DFT results

At the ωB97M-V/SMD//B3LYP-D4 level, In-N bond breaking by H2O in the water-solvated In(OH)₂(H₂O)-NHIn(OH)₂(H₂O) cluster model of InN (microsolvated by 3 additional waters, hydrolysis in pure water) (remark: this method missed its lab check; includes the metal's uptake of water; the metal may hold too few waters; forms with a further bridge, which can be much lower, were left out) shows a ΔGRC relative to isolated reactants (T = 25 °C) of -35.4 kJ/mol, a TS ΔG relative to infinitely separated reactants, In-N cleavage and H transfer, 25 °C of 20.9 kJ/mol and a product-complex free energy at 25 °C, referenced to the free reactants of -43.1 kJ/mol. At the r2SCAN with a full core hole level, an O atom (neighbours Zn at 1.90 Å (which has 4 O), Zn at 2.02 Å (4 O), In at 2.21 Å (5 O), In at 2.56 Å (6 O)) in amorphous InGaZnO4 of low density (5.24 g/cm³) (defect-free, quenched sample 7, rearranged to a lower form, 1 eV broadening, energy scale calibrated to ZnO's measured peak) (remark: such values missed their lab check; a learned potential made the glass) shows an O K-edge absorption threshold (taken at a cross-section of 0.25 Mb) of 531.45 eV, an O K-edge XAS intensity-weighted average energy (IWAE, 528–548 eV) of 538.17 eV, an oxygen K-edge absorption peak energy (1st of 2 peaks) of 533.4 eV and a hν at the 2nd of 2 O K-edge absorption maxima of 537.0 eV. At the DFT (r2SCAN) level, an O atom (bonded to 2 Ga and 2 Zn at 1.88 to 2.12 Å) in amorphous GaZnO_x (Ga/Zn = 1/1) (defect-free, melt-quenched sample 6) (remark: such values missed their lab check; a learned potential made the glass) shows a ¹⁷O quadrupole coupling C_Q (eQV_zz/h) of 2.97 MHz and an electric field gradient asymmetry parameter of 0.50. According to r2SCAN on r2SCAN+rVV10 geometries, a C atom (in C2H6N; bonded to 3 H and N; one of 2 alike) of reacted Ta(NMe2)5 (split into C8H24FN4Ta (with F from the slab, with no bond to the surface) and C2H6N (on Si)) on F/Si(100)-(2×1) (1 ML, one F per dimer atom) (adsorbate coverage of 0.85 per nm²) (remark: other products may be lower) has a ground-state Bader charge of C of 0.40 e, a final-state partial charge on C from Bader analysis, including the charge of the core hole of -0.76 e, a Bader electron gain ΔN of the adsorbate in response to core ionization (overestimates the transferred charge) of 0.15 and a difference between the highest and lowest initial-state C 1s shifts of like atoms of 0.24 eV. According to PBEsol ΔSCF on r2SCAN+rVV10 geometries, an F atom (in F3S; bonded to S, and to Hf of the surface; F-S 1.82 Å, F-surface Hf 2.25 Å) of reacted SF4 (split into F3S (on Hf and O) and F (on Hf)) on HfO₂(1̄11) (monoclinic, clean surface) (adsorbate coverage of 0.76 per nm²) (remark: not checked against measurements; other products may be lower) has a F 1s CLS relative to gas-phase SF₄ (F bonded to S, averaged over 4 atoms) of -2.78 eV. According to DFT (r2SCAN), an O vacancy in amorphous In-Ta oxide (In:Ta = 5:1) (mean over sites) (remark: a learned potential made the glass; probably too shallow; leaves out levels buried in the valence band, so may be too shallow; some of its traps are shallow in r2SCAN, and may ionise in a larger cell) has an occupied defect-state KS energy minus CBM energy, charge 0 of -0.74 eV. According to DD-PBE0 on HSE06 geometries, Os_Si in beta-trisilicon tetranitride (P6₃/m, hexagonal) (charge -1, spin 1/2, about Cs symmetry, nucleus: Si with 4 N at 1.66 to 1.75 Å, 3.09 Å from the atom with the most spin, mean of 2 alike) (remark: the isotropic part lacks core polarization) has a ²⁹Si a_iso of -33.6 MHz and an anisotropic HF interaction constant b for ²⁹Si (defined by A∥ = a + 2b) of -1.81 MHz. According to DFT (r2SCAN), an O atom (bonded to 3 Ga at 1.85 to 1.90 Å) in amorphous Ga2O3 (defect-free, quenched sample 8) (remark: such values missed their lab check; a learned potential made the glass) has a ¹⁷O quadrupole coupling C_Q (eQV_zz/h) of 6.03 MHz and an electric field gradient asymmetry parameter of 0.26. At the DFT (r2SCAN) level, La_Ca in α-calcium difluoride (N↑ − N↓ equivalent to 0 μB at q = +1 and 1 μB at q = 0) (remark: from an extrapolated curve; such barriers missed their lab check, and real ones can be far lower) shows a height of the crossing point above the initial-state minimum in the configuration coordinate diagram, electron capture at q = +1 of 0.12 eV and a Marcus barrier for electron capture in charge state +1 of 0.12 eV. According to DFT (r2SCAN), an O atom (bonded to 3 In and 1 Zn; 2.98 Å from the defect) at an O vacancy with one H 2.8 Å away (charge -1; as H on metal; the missing O was bonded to 2 In and 1 Zn; the metals nearest to the vacant site are In at 1.8 Å, Zn at 1.9 Å, In at 2.5 Å, Zn at 2.7 Å and In at 3.6 Å) in amorphous InZnO_x (In/Zn = 5/1) (remark: such values missed their lab check; a learned potential made the glass; it may ionize in a larger cell; metals trap two of the electrons, and in HSE06 such forms are almost never as stable as charge +1) has a ¹⁷O quadrupole coupling C_Q (eQV_zz/h) of 3.69 MHz and an electric field gradient asymmetry parameter of 0.37. At the ωB97M-V/SMD//B3LYP-D4 level, the aqueous InF₂(H₂O)-OIn(OH)₂(H₂O) + H₃PO₄ reaction (In–O cleavage, In₂O₃ cluster model) (1 M etchant, 3 more waters treated explicitly, bond from the metal to the incoming group forms first) (remark: this method missed its lab check; the metal has fewer neighbors than in many solids, so may react far more easily than its film; the metal may hold too few waters; ωB97M-V's barriers on metals are below measured ones; forms with a further bridge, which can be much lower, were left out) shows an overall free-energy barrier ΔG‡ (25 °C, largest climb from the reactants or any earlier minimum, even an off-pathway one) of 33.6 kJ/mol and a log10 of the pseudo-first-order Eyring rate constant per bond in s⁻¹ at 25 °C and 1 mol/L etchant of 6.9. According to DFT (r2SCAN), the Σ5 (310)[001] symmetric tilt grain boundary in CsCl-type NiAl (0 K tensile test along the GB normal without lateral cell relaxation, 450 eV cutoff, 112-site bicrystal with a minimum width of 5.7 Å and a boundary every 13 Å) (remark: not checked against measurements; usually a few % past an instability) has a theoretical tensile strength (peak normal stress) of 21.2 GPa. At the r2SCAN+rVV10 on rev-vdW-DF2 geometries level, an ordered monolayer of the amine C10H6F17N (R-NH2 → RNH2*, R = 1H,1H,2H,2H-perfluorodecyl) on bare TiN(100) (remark: this kind of calculation missed its lab check) shows a surface coverage that minimizes the energy per molecule (out of 2.8, 3.2 and 3.74) of 3.20 molecules/nm². According to PBE0-D3(BJ)//ωB97X-D3(BJ), the gas-phase dissociative ionization e⁻ + Zr(NMe2)3(OSiH3) → Zr(NMe2)2(OSiH3)⁺ + NMe2 + 2 e⁻ (remark: not checked against measurements) has a reaction threshold energy from thermochemistry at 0 K of 9.22 eV. According to RPBE//r2SCAN+rVV10, the reaction Sn* + 4 F* + 4 HCOOH(g) → Sn vacancy + Sn(HCOO)4(g) + 4 HF(g) at a top Sn atom (originally bonded to 5 O and 1 F) on fluorinated (110) face of rutile-phase SnO₂ carrying 9.3 fluorine atoms per square nanometer (1.29 nm² surface cell) (remark: r2SCAN+rVV10 missed its lab check on which materials etch; sensitive to the slab's thickness) has an energy of the overall reaction per atom removed of 3.05 eV. At the rev-vdW-DF2 level, HiPr-amd adsorbed on Al/Cu-terminated θ-CuAl2(101) (HiPr-amd: N,N'-diisopropylacetamidine) (remark: this method missed its lab check) shows an E_ads (negative if bound) of -1.44 eV and a formation energy w.r.t. CH₄(g) + NH₃(g) + H₂(g) of 5.26 eV. According to r2SCAN+rVV10, the reaction OH(surface) + HBr(g) → Br(surface) + H2O(g) on m-ZrO₂(001) with 7.5 bridging OH nm⁻², after Br substitution of 7.5 OH nm⁻² (1.07 nm² surface cell) (remark: not checked against measurements) has a mean ΔE_rxn from zero up to this coverage of 0.09 eV and a mean differential reaction energy over the coverage step from 5.6 per nm² to this coverage of 0.30 eV. According to hybrid DFT (HSE06), Arᵢ in quartz-type germanium oxide (remark: the carriers may be the host's own; a lower state may be missing; this method missed its lab check) has a lowest stable defect charge state of 0.00 e. According to RPBE//r2SCAN+rVV10, the etch step (*O)3Si(OSi(CH3)3) + HF(g) + HF(g) → (*O)3SiF + HF(g) + Si(CH3)3(OH)(g) (HF replacing OSi(CH3)3, with a second HF as the proton's relay) on amorphous SiO₂ bearing 2.1 trimethylsiloxy groups and 2.1 OH groups per nm² (Si site, reactant r(Si-O) = 1.59, 1.61, 1.65, 1.65 Å, rupture of the 1.59 Å bond, A_cell = 1.45 nm²) (remark: r2SCAN+rVV10 missed its lab check on barriers; one patch of a glass that a learned potential made; one site of one small amorphous model) has an E_act (adsorbed reactants → TS) of 0.86 eV, a barrier height relative to the separated reactants of 0.82 eV and an effective activation energy Ea,eff (largest rise from any state to any subsequent state, desorption included) of 0.86 eV. At the DFT (r2SCAN) level, the Ru_Ti substitutional defect at the (113) twin boundary in C54-type TiSi₂ (Ti-site substitution at a distance of 1.2 Å from the boundary plane, 0.72 nm² per solute atom, lattice parameters ordered a < b < c) (remark: not checked against measurements) shows a ΔE_seg from a substitutional site in bulk TiSi₂ (negative = attractive) of -1.14 eV. At the PBEsol on rescaled r2SCAN geometries level, interstitial N in TiB2 (P6/mmm) (another low site, N next to 2 B and 3 Ti, 1.61 Å from the nearest ideal B site) (remark: not checked against measurements) shows an energy above the r2SCAN most stable configuration, 2-fold B-coordinated N with host B shifted from its lattice positions, ZPE not included of -0.12 eV. At the r2SCAN+rVV10 level, the band of the bend of CH bonded to two C and Co (the 3rd highest in wavenumber of 3 such; 2 modes per cell) at the reacting site after the step aniline → NHPh* + H* (aniline dissociates at a bond to H) on pristine Co(0001) slab (cell area 0.8 nm²) (remark: such values missed their lab check in r2SCAN+rVV10; the product may have lower forms) shows an intensity-weighted average harmonic wavenumber of 741 1/cm. According to TASK, interstitially incorporated O close to where an amorphous HfO₂ film meets a single layer of WSe₂ (0.1 Å into the monolayer WSe2 from interface 1, bonded to 1 Hf + 1 Se at charge 0, bonded to 3 Hf at charge -2) (remark: one site in one model; includes a wider rearrangement of the stack; the defect moves or rebonds away from this site; not converged with the cell's size; its depth differs with its charge; the same calculation in HSE06 missed its lab check) has an effective electron correlation energy, U_eff, of the defect in charge state -1 of -1.92 eV. According to DFT-PBEsol, the band of the rock of CH3 bonded to Si (mixed with the bend of OH bonded to Al; the higher in wavenumber of 2 such; 4 modes per cell) at the reacting site after the step O-H* + SiMe3(NMe2) → O-SiMe3* + HNMe2 on OH/H-terminated AlN(101̄0) (one OH on each surface Al, one H on each surface N) (cell area 0.9 nm²) (remark: not checked against measurements; the product may have lower forms) has a per-cell infrared absorption intensity for light polarized normal to the surface of 42 km/mol.